Simulation summary

DD-PBE0 on HSE06 geometries predicts that the Fe_{Al} defect in wurtzite AlN (charge -1, spin 2, about Cs symmetry, nucleus: Al with 4 N at 1.84 to 1.91 Å, 3.1 Å from the atom with the most spin, mean of 2 alike) (remark: the isotropic part lacks core polarization) has an isotropic ²⁷Al HFCC of 3.15 MHz and an axial part b of the aluminum-27 hyperfine interaction (A∥ = A_iso + 2b) of 0.64 MHz.

HSE06 predicts that the Si_{Al}-Y_{Al} associate in α-Al2O3 (charge 0, spin 1/2, about C3 symmetry, nucleus: Al with 6 O at 1.77 to 2.11 Å, 2.91 Å from the atom with the most spin, mean of 3 alike) (remark: this charge is never the stable one; the isotropic part lacks core polarization) has an isotropic ²⁷Al HFCC of -3.88 MHz and an axial part b of the aluminum-27 hyperfine interaction (A∥ = A_iso + 2b) of 0.56 MHz.